DFT results

compound & symmetry & system & method & remark & result \\
\hline
C15b HfNi$_{5}$ & - & +1.5% axial strain in the [110] direction & SevenNet-0 (machine-learned potential) & - & energy relative to the unstrained cell 1.558 meV/atom; uniaxial stress, positive in tension 2.682 GPa \\
Lu2ScInN4 & I-4m2 & -1.5% biaxial strain in the (110) plane & MACE-MPA-0 (machine-learned potential) & - & energy relative to the unstrained cell 7.990 meV/atom; mean in-plane stress, positive in tension -6.875 GPa \\
TiWCP & R3m, #160 & +2.4% (10-10) biaxial strain & PET-MAD-S 1.6 (machine-learned potential) & - & energy relative to the unstrained cell 16.73 meV/atom; mean in-plane stress, positive in tension 8.411 GPa \\
GeSi3 & C2/m & +0.75% uniaxial strain along [100] & MACE-MPA-0 (machine-learned potential) & - & energy relative to the unstrained cell 0.518 meV/atom; uniaxial stress, positive in tension 1.054 GPa \\
MnFeCo & I4mm, #107 & -2% axial strain in the [110] direction & MEAM (force field) & - & energy relative to the unstrained cell 1.418 meV/atom; uniaxial stress, positive in tension -1.840 GPa \\
PtNiGeSi & P21 & +2% biaxial strain in the (100) plane & WC & doubtful: it includes the strain energy of another functional's geometry & energy relative to the unstrained cell 2.042 meV/atom \\
ordered Nb$_{0.5}$Ta$_{0.5}$N & P-6m2, #187 & -0.5% (0001) biaxial strain & PET-OMAD-S (machine-learned potential) & - & energy relative to the unstrained cell 0.989 meV/atom; mean in-plane stress, positive in tension -3.067 GPa \\
HfZrTi2Si4 & Pm & +3% uniaxial strain along [001] & PET-OMAD-S (machine-learned potential) & - & energy relative to the unstrained cell 6.789 meV/atom; uniaxial stress, positive in tension 4.435 GPa \\
Ti$_{3}$Co$_{3}$GeSi$_{2}$ & P-6, #174 & +2.4% [1-100] uniaxial strain, lateral dimensions fixed & PET-OMat-S (machine-learned potential) & - & energy relative to the unstrained cell 6.015 meV/atom; uniaxial stress, positive in tension 5.974 GPa \\
Sn$_{2}$Si$_{6}$C$_{7}$Ge & P3m1, #156 & +2.4% biaxial strain in (0001), no Poisson relaxation & PBE & doubtful & energy relative to the unstrained cell 15.54 meV/atom \\
SnTiC$_{2}$ & R-3m, #166 & -2.4% (0001) biaxial strain & PET-OMat-S (machine-learned potential) & - & energy relative to the unstrained cell 16.14 meV/atom; mean in-plane stress, positive in tension -9.341 GPa \\
Ga$_{2}$AlP$_{3}$ & I-4m2, #119 & +1.5% (001) biaxial strain & PBEsol & - & energy relative to the unstrained cell 3.608 meV/atom; mean in-plane stress, positive in tension 1.949 GPa \\